Crystal	Space group	Case	Method	Result
AuIn3Sr	#42	-	PBEsol	density of states within about 0.4 eV of the Fermi level 0.395 states/eV per atom
Cu4NaS4	#164	-	LDA	density of states within about 0.4 eV of the Fermi level 0.247 states/eV per atom
Ba3KNb4O12	#123	carbon replacing oxygen (site 3 of 3), 1 out of 24	HSE03	density of states within about 0.4 eV of the Fermi level 0.168 states/eV per atom
RuV11	#12	-	BEEF-vdW	density of states within about 0.4 eV of the Fermi level 1.343 states/eV per atom
CoCuTi2	#225	cadmium replacing copper, 1 out of 8	r2SCAN	density of states within about 0.4 eV of the Fermi level 1.109 states/eV per atom
MoNbW2	#44	-	r2SCAN+SOC	density of states within about 0.4 eV of the Fermi level 0.417 states/eV per atom; energy of mixing from NbMo3 and NbW3 in the Immm structure 16.45 meV/atom
As2BaLaPd2	#164	neutral barium monovacancy, periodic cell with 24 atoms	HSE06	density of states within about 0.4 eV of the Fermi level 0.370 states/eV per atom
CoNi5S8	I-4m2	neutral S interstitial, 28-atom cell	LDA	density of states within about 0.4 eV of the Fermi level 0.598 states/eV per atom
HfIr2Sc2	#164	neutral antisite hafnium on the iridium sublattice, periodic cell with 45 atoms	HSE06	density of states within about 0.4 eV of the Fermi level 0.507 states/eV per atom
Ti3Mo2Co	P4/mmm	neutral Ti vacancy (14-fold site), 24-atom cell	PBEsol	density of states within about 0.4 eV of the Fermi level 1.156 states/eV per atom; spin polarisation near the Fermi level -1.00 %; net spin moment of the cell 1.41 μB; largest spin moment on one atom 0.436 μB
AsFeTa	#62	neutral iron monovacancy, periodic cell with 24 atoms	r2SCAN	density of states within about 0.4 eV of the Fermi level 0.558 states/eV per atom
CsCl-type InRh	#221	-	HSE06	density of states within about 0.4 eV of the Fermi level 0.399 states/eV per atom